Calculated properties

r2SCAN+U gives Mn3K2F8 (C2/m, #12) a mean atomic volume of 17 Å³ per atom.
r2SCAN meta-GGA predicts that ZnTiZr2 (P4/mmm, #123) has a mean atomic volume of 19 Å³ per atom.